DFT results

compound & symmetry & case & functional & result \\
\hline
sodium selenide (Na$_3$Se$_4$) & C2, monoclinic & - & Meep, on r²SCAN+rVV10 with the gap of HSE06 & wire-grid polarizer extinction ratio at 193 nm 37.1 dB; WGP transmittance at 193 nm 29 % \\
TaMo$_3$ intermetallic & P4/nmm, tetragonal & (113)-oriented surface & r²SCAN & work function 3.88 eV \\
ZnGe$_4$Te$_5$ & P3m1, trigonal & - & HSEsol & volume 26.8 Å³ per atom \\
Cu2SiTe3 & Pnma & temperature: 900, bands: hse06, carriers: holes, doping: 19 & AMSET without the carriers' screening of phonons (r²SCAN's bands fitted to HSE06's, with spin-orbit coupling) & AMSET-calculated hole mobility μ$_h$ at 900 K 54 cm2/V·s; hole mobility μ$_h$ at 900 K along the second-highest-mobility axis (AMSET) 51 cm2/V·s; fraction of hole scattering due to polar phonons in the pure crystal at 900 K 84 %; intrinsic hole–polar-phonon scattering rate at 900 K 39.5 per ps; AMSET-calculated mobility at 900 K for a hole concentration of 10¹⁹ cm⁻³ 38 cm2/V·s; hole conductivity σ$_p$ from AMSET (10¹⁹ holes/cm³, 900 K) 62 S/cm \\
lithium cobalt nickel silicide (LiCo$_3$Ni$_4$Si$_{14}$) & Immm, orthorhombic & - & r²SCAN & formation enthalpy -0.39 eV per atom \\
rhodium vanadate & P2$_1$2$_1$2, orthorhombic & spin-restricted & r²SCAN+U & calculated E$_{gap}$ 0.52 eV \\
Ti$_3$Ge$_2$O$_{10}$ & Cmm2, orthorhombic & - & HSE06, of the electrons alone, at long wavelengths & birefringence Δn 0.176; index of refraction (n) 2.267 \\
lead mercury titanium oxide (PbHg$_3$Ti$_4$O$_{12}$) & R-3, rhombohedral & - & Meep, on r²SCAN+rVV10 with the gap of HSE06 & metalens zone efficiency at 633 nm 68 % \\